formula & space group & case & functional & remark & result \\
\hline
tetragonal Ti$_2$Sn & I4/mmm, no. 139 & neutral oxygen interstitial (O$_{\mathrm{i}}$), Sn-rich limit, 27-atom supercell & MACE-MPA-0 (machine-learned potential) & - & defect formation energy -4.36 eV \\
tetragonal Sc$_2$BiO & P4/nmm, no. 129 & (001) surface, 8.3 Å thick film & HSE06 & - & density of states within about 0.2 eV of the Fermi level 0.511 states/eV per atom \\
rhombohedral Bi$_6$TeO$_{12}$ & R$\bar{3}$, no. 148 & substitutional germanium impurity at the bismuth site (Ge$_{\mathrm{Bi}}$), 16.7% Ge substitution & PBEsol & doubtful & calculated widest gap near the Fermi level 0.769 eV \\
orthorhombic Zr$_6$Al$_2$InN$_3$ & Cmcm, no. 63 & - & HSE06 & - & density of states within about 0.4 eV of the Fermi level 0.289 states/eV per atom \\
rhombohedral Y$_3$Zr$_3$TaN$_8$ & R$\bar{3}$m, no. 166 & neutral tantalum-on-zirconium antisite (Ta$_{\mathrm{Zr}}$), relative to the pure elements, supercell of 30 atoms & r2SCAN & - & defect formation energy 1.67 eV \\
monoclinic Tl$_2$ReCl$_2$Br$_4$ & C2/m, no. 12 & - & PBEsol & not the ground state; without LO-TO splitting & top optical phonon 317 cm⁻¹ \\
trigonal Hf$_7$ZrC$_3$N$_5$ & P3m1, no. 156 & - & r2SCAN & - & density of states within about 0.4 eV of the Fermi level 0.251 states/eV per atom \\
Zr6CN & P-31c & - & WC & - & density of states within about 0.4 eV of the Fermi level 0.907 states/eV per atom \\
triclinic SnSi$_6$C & P1, no. 1 & neutral silicon-on-carbon antisite (Si$_{\mathrm{C}}$), 32 atoms per supercell & PBEsol & - & calculated gap between filled and empty levels 0.000 eV \\
tetragonal Hf$_2$SiGeO$_8$ & I$\bar{4}$m2, no. 119 & - & PBEsol & - & hole mass (harmonic mean over directions) 2.703 m_e; shear modulus (Hill average) 100.3 GPa; Young's modulus (Hill average) 262.0 GPa; elastic constant C11 408.8 GPa; elastic constant C12 81.16 GPa; elastic constant C13 148.8 GPa \\
trigonal Ga$_6$P$_2$AsSb$_3$ & P3m1, no. 156 & neutral gallium vacancy (V$_{\mathrm{Ga}}$) (next to 3 As and 1 Sb), 36 atoms per supercell & r²SCAN50 & doubtful & net spin moment of the cell 1 μB \\
tetragonal Y$_2$Ge$_2$O$_7$ & P4$_3$2$_1$2, no. 96 & - & HSE06 & - & elastic constant C44 44.79 GPa; Poisson's ratio (Hill average) 0.313; longitudinal speed of sound in a polycrystal 6.773 km/s; transverse speed of sound in a polycrystal 3.536 km/s; elastic Debye temperature 499.9 K \\
trigonal KCdSbCl$_6$ & P312, no. 149 & - & r²SCAN+SOC & - & mean electron mass 1.39 electron masses \\
rhombohedral Sn$_2$AsTe & R$\bar{3}$m, no. 166 & substitutional phosphorus impurity at the tellurium site (P$_{\mathrm{Te}}$), 1/7 substitution & PET-MAD-S 1.6 (machine-learned potential) & - & substitution energy 0.87 eV \\
TaMoS2Te2 & Pm & neutral Mo interstitial, 24-atom cell, from the pure elements & r²SCAN+rVV10 & doubtful: the cells may differ in a second way, such as a distortion that only some of them made, so their differences needn't come from the stated change & defect formation energy 1.31 eV \\
tetragonal NbPd$_5$Al & P4/mmm, no. 123 & neutral interstitial aluminum (Al$_{\mathrm{i}}$), relative to the pure elements, supercell of 28 atoms & HSE06 & doubtful: it includes the strain energy of another functional's geometry & defect formation energy -0.41 eV \\
monoclinic GeSSe & P2$_1$/c, no. 14 & 2D form, 1-layer & r²SCAN+D3(BJ) & - & electron affinity 3.70 eV \\
tetragonal Sr$_2$Mg$_4$InGe$_3$ & P$\bar{4}$m2, no. 115 & neutral germanium-on-magnesium antisite (Ge$_{\mathrm{Mg}}$) (site 2 of 3), 30 atoms per supercell & PBEsol & - & density of states within about 0.4 eV of the Fermi level 0.260 states/eV per atom \\
Rb2CuAuCl2Br4 & I4/mmm & (100) surface, 7.4 Å film & HSE06 & - & calculated smallest direct gap 1.690 eV \\
cubic BaPbHf$_2$O$_6$ & Fm$\bar{3}$m, no. 225 & - & HSE06 & - & mean electron mass 0.37 electron masses \\
orthorhombic Sc$_5$BiSe$_4$ & Immm, no. 71 & neutral scandium vacancy (V$_{\mathrm{Sc}}$) (site 2 of 3), 30 atoms per supercell & r2SCAN & - & density of states within about 0.4 eV of the Fermi level 0.508 states/eV per atom \\
TiAl3-type TaPd$_3$ & - & - & HLE17 & - & density of states within about 0.4 eV of the Fermi level 0.512 states/eV per atom \\
Cd3HgTe4 & I-42m & Se substituting for Te, 1 in 16 & HSE06 & doubtful: it includes the strain energy of another functional's geometry & substitution energy -0.18 eV \\
IrRh$_2$In$_3$ & - & slab cut parallel to the (010) plane, approximately 13 Å thick, {110} in cubic notation, with thallium replacing the outermost indium & PBEsol & - & work function 4.62 eV \\
tetragonal Cs$_4$ZnCd$_3$As$_4$ & I$\bar{4}$2m, no. 121 & - & PBEsol & - & bulk modulus 21 GPa \\
tetragonal CaRuIrSi$_2$ & I$\bar{4}$m2, no. 119 & (100) surface, 4.1 Å thick film & r²SCAN+SOC & - & density of states within about 0.2 eV of the Fermi level 0.644 states/eV per atom \\
Bi3Se4 & R-3m & Zr substituting for Bi (site 2 of 2), 1 in 12 & HSE06+D3(BJ) & - & density of states within about 0.4 eV of the Fermi level 0.411 states/eV per atom \\
hexagonal Sc$_3$Co$_2$Al$_4$ & P$\bar{6}$, no. 174 & substitutional gallium impurity at the aluminum site (Ga$_{\mathrm{Al}}$) (8-fold site), 1/12 substitution & PBEsol+DMFT & - & largest lasting moment of a d shell in the paramagnet 0.397 μB; largest instantaneous moment of a d shell 1.434 μB \\
tetragonal Fe$_7$Si & I4/mmm, no. 139 & (100) surface, 5.9 Å thick film & r2SCAN & - & density of states within about 0.2 eV of the Fermi level 0.622 states/eV per atom; spin polarisation near the Fermi level -39.12 %; largest spin moment on one atom 2.764 μB \\
monoclinic Zn$_3$BPO$_7$ & Cm, no. 8 & substitutional sulfur impurity at the oxygen site (S$_{\mathrm{O}}$) (site 1 of 9), 1/28 substitution & PBEsol & - & substitution energy 2.96 eV \\
corundum-type In$_2$S$_3$ & - & (11$\bar{2}$0) surface, 13.1 Å thick film & LDA & - & ionization potential 6.36 eV \\
Ga4PSb3 & R3m & Mg substituting for Ga (site 1 of 4), 1 in 16 & SG4 & - & density of states within about 0.4 eV of the Fermi level 0.137 states/eV per atom \\